First-principles data

| compound | system | functional | rise of the S (at 8.73 fs) [Å] | rise of the S (at 19.5 fs) [Å] | rise of the S (at 34.84 fs) [Å] | rise of the S (at 54.41 fs) [Å] | rise of the S (at 84.14 fs) [Å] |
|---|---|---|---|---|---|---|---|
| monolayer of MoS2, with one top S in 16 missing | recoil ejection of S from the surface, outermost S atom with 3 S-Mo bonds to the surface, 6.603 eV recoil along the outward surface normal, 1.40 nm² cell, 0 K, single trajectory | r2SCAN molecular dynamics | 0.53 | 1.05 | 1.57 | 2.01 | 2.54 |